{"formula": "wurtzite AlN", "sg": "P6_3mc", "case": "Ge-for-Al substitution complexed with a Zr-for-Al substitution, charge -1, spin 1/2, about Cs symmetry, nucleus: Al with 4 N at 1.88 to 1.90 Å, 5.3 Å from the atom with the most spin, mean of 2 alike", "xc": "r2SCAN on HSE06 geometries", "remark": "the isotropic part lacks core polarization", "²⁷Al isotropic hyperfine coupling constant [MHz]": 9.43, "²⁷Al anisotropic hyperfine constant b (A∥ = a + 2b) [MHz]": 0.65}
{"formula": "alpha-Al2O3", "sg": "R-3c", "case": "C on Al's site next to Cl on O's site, charge +1, spin 1/2, about C1 symmetry, nucleus: Al with 6 O at 1.83 to 1.97 Å, 2.71 Å from the atom with the most spin", "xc": "r2SCAN on HSE06 geometries", "remark": "the isotropic part lacks core polarization", "²⁷Al isotropic hyperfine coupling constant [MHz]": 39.4, "²⁷Al anisotropic hyperfine constant b (A∥ = a + 2b) [MHz]": 2.46}